[HSE06-D3(BJ)//r²SCAN+rVV10] hydroxyl-covered hexagonal La2O3(0001) (OH coverage 10.0 nm⁻²), reaction [C6H6N]* + MoCl5 → Cl* + [C6H6N]MoCl4 at a full inhibitor layer of aniline (bound by aniline + OH* → C6H6N* + H2O; 3.3 per nm²), 1.20 nm² supercell (remark: not checked against measurements; from a constrained structure, not a true saddle; the adsorbed precursor is ionized, so this holds only at about one per cell; the constraint may raise the top; the slab has a lower form; the surface has many forms, and lower ones may exist): activation barrier (from the adsorbed state) = 0.49 eV
[r²SCAN+rVV10] amorphous Al2O3 with adsorbed O-Co(C5H5)* (OH density 7.2 per nm²) from the reaction of cobaltocene (CoCp2) with O-H* that releases cyclopentadiene, reaction Co(C5H5)* + H2 → CoH(C5H5)* + H* (with that H on an atom that held the fragment), 1.11 nm² supercell (remark: not checked against measurements; includes a rearrangement of the surface; one patch of a glass that a learned potential made; the precursor's own reaction is doubtful; the reference surface isn't in its lowest form; the slab has a lower form): activation barrier (from the adsorbed state) = 0.37 eV
[optB88-vdW//r²SCAN+rVV10] clean rhodium (111) surface, reaction Hf(NMe2)4 → Hf(NMe2)3* + NMe2* (Hf(NMe2)4 = tetrakis(dimethylamido)hafnium), 0.99 nm² supercell (remark: r2SCAN+rVV10 missed its lab check on barriers; crowded by its periodic images; its electronic state is in doubt; r2SCAN+rVV10's magnetism here may be an artefact): activation barrier (from the adsorbed state) = 0.78 eV, transition-state energy (relative to the separated reactants) = -2.54 eV
[rev-vdW-DF2//r²SCAN+rVV10] TiN(100) (clean surface), reaction C2H5* + H2 → C2H6 + H* at a full inhibitor layer of iodoethane (bound by EtI → C2H5* + I*; 1.7 per nm²), 1.78 nm² supercell (remark: r2SCAN+rVV10 missed its lab check on layers' densities and losses): activation barrier (from the adsorbed state) = 0.66 eV, transition-state energy (relative to the separated reactants) = 0.43 eV, reaction energy (from the separated reactants to the adsorbed products) = -0.51 eV, reaction energy (from the separated reactants to the separated products) = -0.06 eV, desorption energy of the gaseous product = 0.45 eV
[optB88-vdW//r²SCAN+rVV10] bare W(110), reaction [C8H18O3P]H* + MoCl5 → [C8H18O3P]MoCl4* + HCl at a full inhibitor layer of octylphosphonic acid (bound by OctPO3H2 → PC8H18O3* + ½ H2; 5.4 per nm²), 1.48 nm² cell (remark: not checked against measurements; from a constrained structure, not a true saddle; the adsorbed precursor is ionized, so this holds only at about one per cell): activation barrier (from the adsorbed state) = 3.66 eV
[rev-vdW-DF2//r²SCAN+rVV10] amorphous MoO3 with 4.1 OH per nm² (a model of molybdenum's native oxide), carrying the product of O-H* + Mo(NtBu)2(NMe2)2 → O-Mo(NtBu)2(NMe2)* + HNMe2, reaction Mo(NtBu)2(NMe2)* + H2 → MoH(NtBu)2* + HNMe2, 1.46 nm² cell (remark: not checked against measurements; from a constrained structure, not a true saddle; one patch of a glass that a learned potential made): activation barrier (from the adsorbed state) = 1.09 eV, transition-state energy (relative to the separated reactants) = 0.99 eV
[rev-vdW-DF2//r²SCAN+rVV10] clean germanium (100) surface with p(2×2) ordering of buckled dimers, reaction Si2H6 → SiH3* + SiH3*, 1.28 nm² supercell (remark: r2SCAN+rVV10 missed its lab check on barriers; a higher saddle may lie on the way; a lower path may exist; an unconfirmed saddle): activation barrier (from the adsorbed state) = 0.82 eV, transition-state energy (relative to the separated reactants) = 0.35 eV
[ωB97M-V//r²SCAN+rVV10] methylated amorphous SiO2 with 2.8 × 10¹⁴ Si-CH3/cm² and 1.4 × 10¹⁴ OH/cm² (SiOCH model), reaction [C2H3O2]* + Ru(acac)2(CO)2 → [C2H3O2]Ru(acac)2(CO)* + CO (Ru(acac)2(CO)2 = bis(acetylacetonato)dicarbonylruthenium) at a full inhibitor layer of acetic acid (bound by AcOH + OH* → C2H3O2* + H2O; 0.7 per nm²), 1.45 nm² supercell (remark: not checked against measurements; crowded by its periodic images; one patch of a glass that a learned potential made; the slab may have a lower form): activation barrier (from the adsorbed state) = 2.49 eV
[ωB97M-V//r²SCAN+rVV10] amorphous Si3N4 with 4.3×10¹⁴ cm⁻² NH2 and 4.3×10¹⁴ cm⁻² NH, reaction C9H22NO3Si* → C9H20O3Si + NH2* at a full inhibitor layer of (3-aminopropyl)triethoxysilane (bound by APTES → SiC9H22NO3* + H*; 1.7 per nm²), 1.16 nm² supercell (remark: r2SCAN+rVV10 missed its lab check on layers' densities and losses; its edge-sharing tetrahedra may be unusually reactive; one patch of a glass that a learned potential made; the slab has a lower form): activation barrier = 3.03 eV, reaction energy (to the adsorbed products) = 0.55 eV, reaction energy (to the separated products) = 1.88 eV, desorption energy of the gaseous product = 1.32 eV
[optB88-vdW//r²SCAN+rVV10] F-terminated amorphous HfO2 (6.7 F nm⁻²), reaction Hf(NMe2)4 → Hf(NMe2)3* + NMe2* (Hf(NMe2)4 = tetrakis(dimethylamido)hafnium), 1.19 nm² supercell (remark: r2SCAN+rVV10 missed its lab check on barriers; a lower path may exist; one patch of a glass that a learned potential made; the saddle may be that of another motion; the slab has a lower form): activation barrier (from the adsorbed state) = 1.25 eV, transition-state energy (relative to the separated reactants) = -1.50 eV
[r²SCAN+rVV10] hydroxylated monoclinic ZrO2(-111), with 4.5 bridging OH per nm², carrying the product of O-H* + MoO2(acac)2 → O-MoO2(acac)* + Hacac, reaction MoO2(acac)* + H2 → MoHO2* + Hacac, 1.33 nm² supercell (remark: not checked against measurements): activation barrier (from the adsorbed state) = 1.51 eV, transition-state energy (relative to the separated reactants) = 1.33 eV, reaction energy (from the separated reactants to the adsorbed products) = 0.75 eV, reaction energy (from the separated reactants to the separated products) = 1.62 eV, desorption energy of the gaseous product = 0.87 eV
[optB88-vdW//r²SCAN+rVV10] bare Ru(10-10), reaction Ru(EtCp)2 → C14H17Ru* + H* (by C-H scission; Ru(EtCp)2 = bis(ethylcyclopentadienyl)ruthenium) at a full inhibitor layer of aniline (bound by aniline → C6H6N* + ½ H2; 3.3 per nm²), 0.92 nm² cell (remark: not checked against measurements; crowded by its periodic images; its electronic state is in doubt; r2SCAN+rVV10's magnetism here may be an artefact; the inhibitors move aside, over an unknown barrier): activation barrier (from the adsorbed state) = 2.17 eV